Li<sub>3</sub>AuNb<sub>8</sub>O<sub>22</sub> [P1], (011) face by DFT (r2SCAN) → surface energy 0.72 J/m2
cadmium orthovanadate [P2<sub>1</sub>], (10-1) face by DFT (r2SCAN) → surface energy 0.72 J/m2
HgAl2Se4 [Fd-3m], (100) surface by DFT (r2SCAN) → surface energy 0.40 J/m2
Zr<sub>6</sub>ZnGa [Pm-3], (110) face by DFT (r2SCAN) → surface energy 1.97 J/m2
ZrCu [Cm], (001) face by DFT (r2SCAN) → surface energy 1.64 J/m2
Ba3Tc2O8 [R-3m], (0001) surface by DFT (r2SCAN) → surface energy 0.60 J/m2
YPd<sub>2</sub>Al [P6<sub>3</sub>/mmc], (0001) face by DFT (r2SCAN) → surface energy 1.38 J/m2
ZrZnAl2 [P4/mmm], (101) surface by r2SCAN+rVV10 → surface energy 2.09 J/m2